DD-RSH-CAM gives interstitial Mg in zinc-blende GaSb in F-43m (remark: an unsure finite-size correction; a lower state may be missing; spin-orbit coupling matters here, and is left out; a less sure level; may be too deep; this method missed its lab check) a transition level above valence band (+2/+1) of 0.70 eV, a transition level below conduction band (+2/+1) of 0.32 eV, a transition level above valence band (+1/0) of 1.00 eV and a transition level below conduction band (+1/0) of 0.01 eV. hybrid DFT (HSE06) predicts that the C-O pair (C_Si–O_C) in 3C-carborundum in F4̄3m (ground-state configuration in each charge state) (remark: not checked against measurements) has a relaxation volume (charge +1, Fermi level at the valence band top) of -8.3 Å³, a relaxation volume (charge +1, Fermi level at the conduction band bottom) of -8.7 Å³, a slope of the formation energy with tensile biaxial strain in the (001) plane (charge +1, Fermi level at the valence band top) of 159 meV/%, a slope of the formation energy with tensile strain under uniaxial stress along [110] (charge +1, Fermi level at the valence band top, minimum over orientations) of -5 meV/% and a slope of the formation energy with tensile strain under uniaxial stress along [110] (charge +1, Fermi level at the valence band top, maximum over orientations) of 173 meV/%. CCSD(T)//ωB97X-D3(BJ) predicts that gaseous VOF (name: fluorooxovanadium) (remark: not checked against measurements; spin-contaminated) has a vertical ionization energy of 9.23 eV. DFT (r2SCAN) predicts that an O atom (bonded to 2 In, 1 Ga and 1 Zn; 2.69 Å from the defect) at interstitial H (charge +1; as a hydroxyl; nearest metals Ga at 2.3 Å, Zn at 2.5 Å, In at 2.5 Å, Ga at 2.6 Å and Zn at 2.9 Å) in amorphous In-Ga-Zn-O (In:Ga:Zn = 2:1:2) (remark: not checked against measurements; a learned potential made the glass; without the cell's charged background, about 0.2 eV higher per unit of positive charge; with the core hole its sign may differ) has an initial-state O 1s binding-energy shift (relative to its element's mean in the defect-free film) of 0.63 eV and an initial-state O 1s binding-energy shift (relative to the same atom without the defect) of 0.05 eV.